Simulation summary

crystal, system, method, Bader charge of Rh (ground state) [e], "Bader charge of Rh (with the core hole, counting its charge) [e]", range of the initial-state Rh 3d5/2 shifts over the like atoms (highest less lowest) [eV]
clean (111) surface of rhodium, "surface Rh atom (bonded to 9 Rh, and to F of the adsorbate; 0.1 Å above the adsorbate-free surface's top heavy atom; one of 4 alike) beside intact adsorbed MoF6, coverage = 1.01/nm2", r²SCAN on r²SCAN+rVV10 geometries, 0.15, 0.01, 0.17